DFT results

Formula, System, Theory, Result
"the first transition state in the aqueous cleavage of the Si-H bond of SiH-H on an edge of a ten-atom cage cut from silicon and capped with H, as on a (100) face (a cluster model of silicon) by HF2⁻", "3 further explicit waters, etchant at 1 mol/L, associative path; at this point: Si-F forms and 2 H transfers", B3LYP-D4/C-PCM, distance between the central Si and the leaving H 1.486 Å; modulus of the imaginary frequency ω_i 162 cm-1; incipient Si–F bond length 2.157 Å; angle between the incoming and leaving groups at the reaction center 79 °
intermediate in the aqueous oxidation of the Si-H bond of Si(SiH3)(OH)2-H (a cluster model of silicon) by peracetic acid with HF, "3 further explicit waters, etchant at 1 mol/L, its parts already together, multistep oxidation; at this point: adduct", B3LYP-D4/C-PCM, distance between the central Si and the leaving H 1.478 Å
the gas-phase silylation SiH2I2 + Si2Cl6 → SiHI2SiCl3 + SiHCl3, -, ωB97X-D3(BJ), length of the reacting Si–H bond in the first reactant 1.48 Å; BO_Mayer(Si–H) of the reacting bond in reactant 1 0.94; Si Hirshfeld charge (first reactant) 0.24 e; Si–Si distance of the second reactant's reacting bond 2.31 Å; Mayer bond index of the reacting Si–Si bond of the second reactant 0.90; Hirshfeld charge of the reacting Si atom in the second reactant 0.24 e
the first transition state in the aqueous oxidation of the Si-H bond of Si-H on the dimer of a nine-atom cage cut from Si(100) and capped with H (a cluster model of silicon) by H2O2 with NH3, "3 further explicit waters, etchant at 1 mol/L, its parts already together, multistep oxidation; at this point: Si-O forms", B3LYP-D4/C-PCM, distance between the central Si and the leaving H 1.490 Å; modulus of the imaginary frequency ω_i 64 cm-1; incipient Si–O bond length 2.279 Å; angle between the incoming and leaving groups at the reaction center 73 °
first intermediate in the aqueous oxidation of the Si-H bond of SiH(GeH3)(OH)-H (a cluster model of SiGe) by peracetic acid, "3 further explicit waters, etchant at 1 mol/L, multistep oxidation; at this point: adduct", B3LYP-D4/C-PCM, distance between the central Si and the leaving H 1.490 Å
second intermediate in the aqueous cleavage of the Si-H bond of SiH2(NH2)-H (a cluster model of hydrogen-rich nitride or polysilazane) by OH⁻, "3 further explicit waters, etchant at 1 mol/L, associative path; at this point: adduct", B3LYP-D4/C-PCM, distance between the central Si and the leaving H 1.486 Å; interatomic distance between Si and O in the new bond 1.721 Å; angle subtended at the central atom by the added group and the leaving group 101 °
first transition state in the aqueous cleavage of the Si-H bond of SiH2(CH3)-H (a cluster model of hydrogen-rich SiC or SiCO) by OH⁻, "3 further explicit waters, etchant at 1 mol/L, associative path; at this point: Si-O forms", B3LYP-D4/C-PCM, distance between the central Si and the leaving H 1.486 Å; modulus of the imaginary frequency ω_i 132 cm-1; incipient Si–O bond length 2.363 Å; angle between the incoming and leaving groups at the reaction center 79 °
"intermediate in the aqueous oxidation of the Si-H bond of Si(OH)-H on an edge of a ten-atom cage cut from silicon and capped with H, as on a (100) face (a cluster model of silicon) by H2O2 with NH3", "3 further explicit waters, etchant at 1 mol/L, its parts already together, multistep oxidation; at this point: adduct", B3LYP-D4/C-PCM, distance between the central Si and the leaving H 1.484 Å